Formula & Space group & System & Theory & Remark & Result \\
\hline
wurtzite gallium nitride & - & $\mathrm{Cr_{Ga}}$ center, charge -1, spin 2, about C3v symmetry, nucleus: N with 3 Ga at 1.89 to 1.91 Å and 1 Cr at 2.10 Å, 2.1 Å from the atom with the most spin, mean of 3 alike & r2SCAN on HSE06 geometries & in a test radical the isotropic part was over 25% off the all-electron value & isotropic hyperfine parameter A$_{iso}$ of ¹⁴N 0.84 MHz; ¹⁴N dipolar HFCC A$_{dip}$ (A∥ = A$_{iso}$ + 2A_dip) -0.35 MHz \\
wurtzite aluminum nitride & - & $\mathrm{Ca_{Al}}$–$\mathrm{Li_{Al}}$, charge 0, spin 1/2, about C1 symmetry, nucleus: N with 1 N at 1.39 Å, 2 Al at 1.99 to 2.01 Å, 1 Li at 2.04 Å and 1 Ca at 2.48 Å, with the most spin & DD-PBE0 on HSE06 geometries & - & isotropic hyperfine parameter A$_{iso}$ of ¹⁴N 16.8 MHz; ¹⁴N dipolar HFCC A$_{dip}$ (A∥ = A$_{iso}$ + 2A_dip) 21.5 MHz; atomic spin population (Voronoi partitioning) 0.406 electrons \\
h-BN & P63/mmc & C on N's site next to interstitial H, at the measured lattice, charge -1, spin 1/2, about C3v symmetry, nucleus: N with 3 B at 1.44 to 1.45 Å, 5.16 Å from the atom with the most spin, mean of 3 alike & r2SCAN on HSE06 geometries & this charge is never the stable one; in a test radical the isotropic part was over 25% off the all-electron value & isotropic hyperfine parameter A$_{iso}$ of ¹⁴N 1.29 MHz; ¹⁴N dipolar HFCC A$_{dip}$ (A∥ = A$_{iso}$ + 2A_dip) 0.16 MHz \\
beta-silicon nitride & - & $\mathrm{Pd_{Si}}$ center, charge -2, spin 1, about Cs symmetry, nucleus: N with 2 Si at 1.62 to 1.64 Å and 1 Pd at 2.03 Å, 2.03 Å from the atom with the most spin, mean of 2 alike & PBEsol on HSE06 geometries & - & isotropic hyperfine parameter A$_{iso}$ of ¹⁴N 3.50 MHz; ¹⁴N dipolar HFCC A$_{dip}$ (A∥ = A$_{iso}$ + 2A_dip) 1.63 MHz; ¹⁴N NQCC -1.25 MHz; atomic spin population (Voronoi partitioning) 0.118 electrons \\